{"compound": "tetragonal Mg₂In₉Sn", "space_group": "P4/mmm", "system": "neutral In vacancy (site 2 of 4), 24-atom cell, from the pure elements", "method": "PET-MAD-S 1.6 (machine-learned potential)", "defect formation energy [eV]": 0.39}
{"compound": "orthorhombic LaGaSe₂", "space_group": "Pmn2₁", "system": "neutral Ga vacancy, 32-atom cell, from the pure elements", "method": "rev-vdW-DF2", "remark": "doubtful: it includes the strain energy of another functional's geometry", "defect formation energy [eV]": 1.30}
{"compound": "triclinic Hg₅ZnSeTe₅", "space_group": "P1", "system": "neutral Zn-on-Hg antisite (site 3 of 5), 36-atom cell, from the pure elements", "method": "optB88-vdW", "remark": "doubtful: it includes the strain energy of another functional's geometry", "defect formation energy [eV]": -0.50}
{"compound": "orthorhombic K₂P₃", "space_group": "Fmmm", "system": "neutral P vacancy (4-fold site), 30-atom cell, P-rich", "method": "DFT-PBEsol", "defect formation energy [eV]": 1.13}
{"compound": "orthorhombic ScZnGaAl", "space_group": "Pmmm", "system": "neutral Sc vacancy, 32-atom cell, from the pure elements", "method": "BEEF-vdW", "remark": "doubtful: it includes the strain energy of another functional's geometry", "defect formation energy [eV]": 2.48}
{"compound": "monoclinic ordered Mg₀.₅Hg₀.₅SnTe₂", "space_group": "P2/m", "system": "neutral Hg vacancy, 32-atom cell, from the pure elements", "method": "PET-OMat-S (machine-learned potential)", "defect formation energy [eV]": 0.15}
{"compound": "InGa2Al3Sb6", "space_group": "Cm", "system": "neutral In-on-Ga antisite (site 2 of 2), 36-atom cell, from the pure elements", "method": "DFT-r2SCAN", "defect formation energy [eV]": 0.06}
{"compound": "monoclinic MoVS₂Se₂", "space_group": "Pm", "system": "neutral Se vacancy (site 1 of 4), 24-atom cell, from the pure elements", "method": "DFT (LDA)", "remark": "doubtful: it includes the strain energy of another functional's geometry", "defect formation energy [eV]": 1.81}
{"compound": "rhombohedral ordered Ba₀.₂₅Ca₀.₇₅Al₂", "space_group": "R3m", "system": "neutral Ba-on-Ca antisite (next to 12 Al, 3 Ba and 1 Ca), 48-atom cell, from the pure elements", "method": "mBEEF", "remark": "doubtful: it includes the strain energy of another functional's geometry", "defect formation energy [eV]": 0.30}
{"compound": "tetragonal Rh₅Ni₂", "space_group": "I4/mmm", "system": "neutral Rh vacancy (site 2 of 3), 35-atom cell, Rh-rich", "method": "r²SCAN+rVV10", "remark": "doubtful: it includes the strain energy of another functional's geometry", "defect formation energy [eV]": 1.98}
{"compound": "triclinic In₆GaSb₇", "space_group": "P1", "system": "neutral Sb-on-In antisite (site 6 of 6), 28-atom cell, from the pure elements", "method": "DFT-PBEsol", "remark": "doubtful", "defect formation energy [eV]": 1.35}
{"compound": "Sc4Sb3Se", "space_group": "Pmm2", "system": "neutral Se vacancy, 32-atom cell, from the pure elements", "method": "DFT-HSE06", "remark": "doubtful: it includes the strain energy of another functional's geometry", "defect formation energy [eV]": 4.87}